{"compound": "monoclinic Ba3Zn2P4", "space_group": "C2/m", "method": "r2SCAN+rVV10", "remark": "without scattering by electrons", "a-axis lattice thermal conductivity at 300 K (r2SCAN, phonon BTE) [W/(m·K)]": 2.17, "κ_lat,b (300 K, BTE, r2SCAN) [W/(m·K)]": 2.76, "c-axis κ_lat at 300 K from first-principles Boltzmann transport (r²SCAN) [W/(m·K)]": 1.97, "κL (avg., isotopically pure, 300 K, r2SCAN-BTE) [W/(m·K)]": 2.35, "maximum directional lattice thermal conductivity at 300 K from the Boltzmann transport equation with r2SCAN [W/(m·K)]": 2.76}